Computed values

HSE06 run on PbFCl-type SmOCl, n-type carriers finished: Seebeck coefficient at 600 K (doping 1e+18 per cm³) = -496 μV/K, Seebeck coefficient at 600 K (doping 1e+19 per cm³) = -301 μV/K, Seebeck coefficient at 600 K (doping 1e+20 per cm³) = -127 μV/K, Seebeck coefficient at 600 K (doping 1e+21 per cm³) = -96 μV/K
HSE06 with spin–orbit coupling run on chalcopyrite MgGeAs₂, n-type carriers finished: Seebeck coefficient at 600 K (doping 1e+18 per cm³) = -356 μV/K, Seebeck coefficient at 600 K (doping 1e+19 per cm³) = -208 μV/K, Seebeck coefficient at 600 K (doping 1e+20 per cm³) = -178 μV/K, Seebeck coefficient at 600 K (doping 1e+21 per cm³) = -101 μV/K